DFT results

Mo₂WO₈ (space group #164), biaxially strained by +3% in the (0001) plane by vdW-DF-cx (remark: doubtful: it relaxed to a cell whose proportions differ from the given one's by over 8%) => theoretical energy band gap 0.00 eV
InPt₂Ti₂Sb (space group #122) by PET-MAD-S 1.6+D3(BJ) (machine-learned potential) => isotropic shear modulus μ (Hill approximation) 52.85 GPa, isotropic Young's modulus in the Voigt–Reuss–Hill (VRH) scheme 140.4 GPa, elastic modulus C11 196.6 GPa, elastic modulus C12 107.9 GPa, elastic modulus C13 105.7 GPa, elastic modulus C33 193.1 GPa
ZrSi (space group #225) by WC (remark: doubtful: it includes the strain energy of another functional's geometry) => energy per atom referenced to the Cmcm structure 266.0 meV/atom
L12 Ru₃Nb by HISS => theoretical energy band gap 0.00 eV [measured: Ru3Nb (phase not stated): band gap = 0 eV (a metal, no gap)]